Simulation summary

Formula & Symmetry & System & Method & Remark & Result \\
\hline
amorphous-phase InGaZnO4 & - & O atom (bonded to 2 Ga and 1 Zn; 3.81 Å from the defect) at interstitial H (charge -1; as a hydroxyl; nearest metals Ga at 2.4 Å, Ga at 2.6 Å, Zn at 2.9 Å, In at 2.9 Å and Zn at 3.0 Å) & LAK on r²SCAN geometries & such values missed their lab check; a learned potential made the glass; it may ionize in a larger cell; metals trap two of the electrons, and in HSE06 such forms are almost never as stable as charge +1; includes a lasting rearrangement of the glass & ¹⁷O quadrupolar coupling constant C_Q 3.55 MHz \\
polar orthorhombic (Pca21) Hf0.25Zr0.75O2 & - & stress-free, one quasi-random Zr24Hf8O64 cell, uniform polarization reversal through the tetragonal structure & DFT-r2SCAN & the same calculation in r2SCAN+rVV10 missed its lab check; real films switch at far lower fields & ideal coercive field from the steepest point of the switching energy profile, forward 12.4 MV/cm; backward intrinsic coercive field (maximum-slope estimate from the switching path) 12.3 MV/cm \\
alpha-quartz silica & - & vacancy–C complex (v_O–C_Si), charge +2, C1 symmetry, local vibrational mode: the 2nd highest of 2 found about its light atoms & RPBE at r²SCAN's lattice & its lab check passed, but had no case like this; further local modes may be missing & ω_harm 1438 cm^-1 \\
fifth intermediate in the aqueous cleavage of the Si-N bond of Si(NH2)2F-NHSiH3 (a cluster model of silicon nitride) by H3PO4 & - & 6 further explicit waters, etchant at 1 mol/L, associative path; at this point: adduct & B3LYP-D4/C-PCM & - & distance between the central Si and the leaving N 1.941 angstrom \\
gas-phase reaction Rh(acac)(chd) + NH3 → Rh(NH2)(chd) + Hacac & - & acac: acetylacetonato, chd: 1,3-cyclohexadiene & r²SCAN-D4//PBE0-D3(BJ) & not checked against measurements & ΔH(298 K) of reaction 132.3 kJ/mol \\
surface-bound atomic silicon on palladium (100) & - & 1.6 Si atoms/nm², most stable site & RPBE on rescaled rev-vdW-DF2 geometries & the same calculation in rev-vdW-DF2 missed its lab check on pure metals & adsorption energy (Si taken from solid Si, negative if exothermic) -2.15 eV \\
O interstitial at the asymmetric Σ75 (3 -4 0)/(2 -11 10) GB (θ = 52.2°) in CsCl-structured NiAl & - & site ranked 45 of 141 from the most stable by a learned potential, 0.81 solute atoms per nm² & DFT-r2SCAN & not checked against measurements & E_seg (vs. most stable site in bulk NiAl, negative = bound) -1.04 eV \\
an isolated pair of neutral Ca and Ga atoms & - & lowest electronic state found, relative to the separate atoms & scalar-relativistic ωB97M-V & not checked against measurements & potential energy of interaction with the atoms 1.1 Å apart 66.30 eV; potential energy of interaction with the atoms 1.2 Å apart 44.68 eV; potential energy of interaction with the atoms 1.3 Å apart 30.50 eV; potential energy of interaction with the atoms 1.4 Å apart 21.19 eV; potential energy of interaction with the atoms 1.5 Å apart 15.02 eV; potential energy of interaction with the atoms 1.6 Å apart 10.85 eV \\
vitreous Si4O5N2 & - & one CH4 molecule, at one cell's bottleneck, in a ring of 6 Si, 1 N and 5 O atoms, centred 1.97 Å from the nearest atom of the undisturbed glass, closest contact H to N 2.04 Å & rev-vdW-DF2 on r²SCAN+rVV10 geometries & not checked against measurements; a learned potential made the glass & permeation energy barrier ΔE_perm (top of the easiest pathway through the glass, with the free gas as zero) 2.79 eV; diffusion activation energy ED (maximum along the most favourable pathway through the glass, measured from the most stable site) 3.06 eV \\
O2/chlorinated m-HfO2(-111) with 2.3 terminal + 6.9 bridging Cl nm⁻² & - & coverage 0.76 per nm², intact & ωB97M-V//r²SCAN+rVV10 & not checked against measurements & electronic adsorption energy ΔE_ads, exothermic negative -0.13 eV \\
InNi2La2 & P4/mbm, tetragonal & r2SCAN structure & r²SCAN + Boltzmann transport with a constant mean free path & this method missed its lab check; the mean Hall coefficient's sign depends on the scattering that is assumed & weak-field ordinary Hall coefficient at 295 K with the magnetic field along the a axis 2.45 ×10⁻¹⁰ m³/C; low-field ordinary RH (295 K, H ∥ c) 1.10 ×10⁻¹⁰ m³/C; ordinary Hall coefficient R0 in the weak-field limit at 295 K, averaged over directions (negative for electron-like carriers) 2.00 ×10⁻¹⁰ m³/C \\
lithium–chromium neutral-atom pair in isolation & - & lowest electronic state found & scalar-relativistic r²SCAN & - & ε_HOMO(R = 1.3 Å) -4.12 eV; ε_HOMO(R = 1.4 Å) -3.93 eV; ε_HOMO(R = 1.5 Å) -3.80 eV; ε_HOMO(R = 1.6 Å) -3.71 eV; ε_HOMO(R = 1.8 Å) -3.60 eV; ε_HOMO(R = 2 Å) -3.54 eV \\